Simulation summary

| formula | space group | system | theory | remark | result | expt. |
|---|---|---|---|---|---|---|
| LiIrGe2O6 | R3 | - | r²SCAN | - | V/N 10 A^3/atom | - |
| Cu2CdSnTe4 | Pmm2 | - | PET-MAD-S 1.6 (machine-learned potential) | - | V/N 30 A^3/atom | - |
| NaCaSb | F-43m | - | HSE | - | theoretical lowest direct band-gap energy E_dir 2.455 eV; median optical transition energy 4.351 eV | - |
| CoNi3Si4 | R3 | +3% biaxial (11-20) strain at constant perpendicular cell length | HSE | - | density of states within about 0.2 eV of the Fermi energy 0.181 states/eV per atom | - |
| cotunnite hafnium oxide | Pnma | +2% uniaxial deformation along [010] | r²SCAN | - | optical absorption threshold at 10 per micron 5.641 eV; R at 589 nm 15.79 %; 589 nm refractive index 2.319; imaginary part of the refractive index at 589 nm 0.000; 193 nm refractive index 3.295; imaginary part of the refractive index at 193 nm 0.624 | unstrained HfO2 (phase not stated): refractive index = 2.08 (at 600 nm, 298 K) |
| CsKNaSb | P-3m1 | - | r2SCAN0 | - | theoretical lowest direct band-gap energy E_dir 1.848 eV | - |
| HfSnW2O10 | Cm | constrained to the HfVW2O10 lattice | HSE | - | theoretical lowest direct band-gap energy E_dir 1.628 eV | - |
| C6H8Br2N2Ni | P2/c | - | DFT-LDA | doubtful: it includes the strain energy of another functional's geometry | formation energy from the elements -0.3 eV atom⁻¹ | - |
| Ba2CoZnO2S2 | P3m1 | +3.6% biaxial (0001) strain at constant perpendicular cell length | MACE-MPA-0 (machine-learned potential) | - | ΔE vs. the undeformed cell 20.33 meV/atom; average of the two in-plane principal stresses (tension taken as positive) 3.782 GPa | - |
| PtAuAs2 | P-3m1 | - | rMS-RPBEl | - | formation energy from the elements -0.1 eV atom⁻¹ | - |
| Ga4SeS3 | Cm | - | DFT-LDA | - | electron effective mass 0.15 m_e | - |
| NbMoNi3Al3 | Pmm2 | - | r²SCAN | - | a 4.162 Å; lattice parameter b 4.235 Å; unit cell dimension c 6.063 Å; ρ_calc 6.929 g/cc; average nearest-neighbor distance 2.508 Å | - |
| NiTa2Br12 | P-1 | - | rVV10 | - | formation energy from the elements -1.1 eV atom⁻¹ | - |
| Co4AgRu5 | P4/mmm | - | rev-vdW-DF2 | doubtful | net magnetization 0.3 Bohr magnetons per atom | - |
| Pb2Zn2S3Se | R3m | - | MACE-MPA-0+D3(BJ) (machine-learned potential) | - | elastic modulus C44 33.34 GPa; Poisson's ratio (Voigt–Reuss–Hill average) 0.378; polycrystalline longitudinal elastic wave velocity vl 3.719 km/s; polycrystalline shear wave velocity 1.647 km/s; ΘD (elastic) 200.2 K | - |
| Al2PAs | R-3m | - | PET-OMat-S+D3(BJ) (machine-learned potential) | without LO-TO splitting | highest Γ-point phonon frequency 419 cm⁻¹ | - |